Simulation summary

VASP (PBEsol, Makov-Payne) gives three-coordinated O vacancy next to Ti and Y dopants in HfO2 (Δμ(O) = −4.15 eV) (remark: Fermi level 2 eV below the conduction edge) an energy of formation of 1.10 eV.